First-principles data

The band of the rock of CH3 bonded to Si (mixed with the wag of SiH2 bonded to C and Si; the higher in wavenumber of 2 such; 2 modes per cell) at the reacting site after the step SiH3CH3(g) → SiH2CH3* + H* (at two bonded surface atoms (bare Si and bare Si)) on Si(110) slab with H atoms on the remaining surface sites (computational cell 1.3 nm² in area) was studied in DFT-PBEsol (remark: the product may have lower forms), where its harmonic wavenumber (intensity-weighted mean) equals 827 cm-1. Within r2SCAN+rVV10//rev-vdW-DF2, atomic F on Mo(111) (remark: the same calculation in rev-vdW-DF2 missed its lab check) is found to have an adsorption energy (negative if bound) of -5.23 eV and a formation energy (against HF(g) and H2(g)) of -1.55 eV. Ga on N's site in wurtzite GaN in P63mc (net spin 2 μB at charge 0 and 1 μB at charge -1) was studied in HISS, where its mass-weighted displacement ΔQ between the charge states (0/-1) equals 1.76 amu^½ Å and its largest displacement of an atom between the charge states (0/-1) equals 0.11 Å. Within PBE0-D3(BJ), gaseous Ir(CO)4 is found to have a dipole moment of 0.01 D, a HOMO energy of -5.67 eV, a calculated HOMO-LUMO gap of 2.00 eV, a zero-point energy of 86.8 kJ/mol, a standard entropy at 298 K of 410 J/(mol K) and a harmonic wavenumber of the strongest infrared band of 2102 cm-1. carbon substituting for selenium in a free-standing black-phosphorus-like puckered SnSe monolayer was studied in DFT-HSE06 (remark: an unsure charge correction; a charge is only barely stable; such values missed their lab check), where its transition level above valence band (+2/0) equals 0.06 eV, its transition level below conduction band (+2/0) equals 1.54 eV and its transition level relative to the vacuum level (+2/0) equals -4.71 eV. Within TASK, an O vacancy near the interface of monoclinic HfO2(001) on amorphous SiO2 (1.7 Å into the monoclinic HfO2 from interface 2, at a site bonded to 3 Hf) (remark: one site in one model; not converged with the cell's size; the same calculation in HSE06 missed its lab check) is found to have an effective correlation energy U (charge +1) of 0.24 eV. Within ωB97M-V//ωB97X-D3(BJ), the gas-phase ion-pair formation e⁻ + SOCl → SCl⁺ + O⁻ + e⁻ (remark: not checked against measurements) is found to have a thermochemical threshold energy at 0 K of 12.88 eV. ZrO2 in the monoclinic P21/c structure with 3.12% O-site vacancies, uncompensated (Zr32O62 cell, energetically most favorable orientation of this phase when held to the polar phase's (001) plane at +2% equibiaxial strain) was studied in DFT-r2SCAN (remark: not checked against measurements), where its mean static permittivity (at fixed strain) equals 20.3, its static permittivity normal to the film (at fixed strain, with its long axis in the film's plane and its twofold axis in the film's plane) equals 23.0, its mean optical permittivity equals 5.43, its lowest principal static permittivity (at fixed strain) equals 17.0, its middle principal static permittivity (at fixed strain) equals 20.9 and its highest principal static permittivity (at fixed strain) equals 23.0.